Calculated properties

We ran r2SCAN+rVV10 on monoclinic TlMo$_{2}$TcTe$_{3}$ (space group P2$_{1}$/m) and found that its ΔH$_{f}$ is -0.28 eV atom⁻¹.